Computed values

Compound & Space group & System & Method & Remark & Result \\
\hline
the gas-phase dissociative ionization e⁻ + CHF2CHF2 → CHF2CHF⁺ + F + 2 e⁻ & - & parent molecule: 1,1,2,2-tetrafluoroethane & ωB97M-V//ωB97X-D3(BJ) & - & thermodynamic threshold energy at 0 K 14.26 eV \\
dissociation of adsorbed SiHCl3 into adsorbed SiCl3 and H on the Co/Si-terminated CoSi(100) surface & - & - & harmonic transition-state theory on RPBE//rev-vdW-DF2 & a pose with a barely broken bond is lower; it probably has a faster way to split; an earlier saddle may be higher; further bonds break past the saddle & log10(k_1/s⁻¹), forward step, T = 200 °C 12.9; log10(k_1/s⁻¹), forward step, T = 300 °C 12.9; log10(k_1/s⁻¹), forward step, T = 400 °C 12.9 \\
the Σ13 (320)[001] symmetric tilt grain boundary in rock-salt TiN & - & - & DFT-r2SCAN & not checked against measurements & work of separation into two free surfaces 2.26 J/m2 \\
polar orthorhombic (Pca21) ZrO2 with Sr on 6.25% of the cation sites and compensating vacancies on 3.12% of the O sites & - & (001) film at -2% biaxial strain, one quasi-random Zr30Sr2O62 cell, single domain, axis 1 the long one and 3 along the polarization as counted from fluorite & DFT (LDA) & not checked against measurements & elastic constant C44 83 GPa; elastic constant C55 82 GPa; elastic constant C66 112 GPa \\
isolated neutral Cd–Pt diatomic system & - & lowest potential curve found, separated-atom asymptote set to zero & scalar-relativistic r2SCAN & not checked against measurements & interaction potential at an internuclear distance of 0.4 Å 8265.9 eV; interaction potential at an internuclear distance of 0.45 Å 5741.0 eV; interaction potential at an internuclear distance of 0.5 Å 4113.4 eV; interaction potential at an internuclear distance of 0.6 Å 2263.8 eV; interaction potential at an internuclear distance of 0.7 Å 1299.0 eV; interaction potential at an internuclear distance of 0.8 Å 762.2 eV \\
SiH2Cl2* → SiH2Cl* + Cl* on W(110) & - & - & rev-vdW-DF2 & not checked against measurements & energy change of the surface reaction, each species adsorbed on its own -0.81 eV \\
(010) surface of YF3 & - & reaction Y* + 3 F* + H2(g) → Y vacancy + YHF2(g) + HF(g) at a top Y atom (originally bonded to 8 F), surface unit cell of 1.66 nm² & rev-vdW-DF2//r2SCAN+rVV10 & r2SCAN+rVV10 missed its lab check on which materials etch & overall reaction energy, normalized per atom removed 7.96 eV \\
CoAl & Pm-3m & free-standing 1.22 nm thick (111) film, 15 atomic layers, both faces Al-terminated & r2SCAN on rescaled PBEsol geometries & - & DOS at E_F 0.511 states/(eV atom) \\